Computed values

HSE06 predicts that a Ti-on-Ga substitution (Ti_Ga) in alpha-Ga2O3 [R-3c, No. 167] (defect charge of +1) has a Ti self-force constant along the softest principal axis of 22.0 eV/Å², an intermediate principal value of the onsite force-constant tensor Φ_ii of the titanium atom of 25.5 eV/Å² and an on-site force constant of Ti along the stiffest direction of 25.5 eV/Å². HSE06 predicts that a Ti-on-In substitution (Ti_In) in AsIn (defect charge of +1) has a diagonal element of the isotropic on-site force-constant matrix of Ti of 11.1 eV/Å².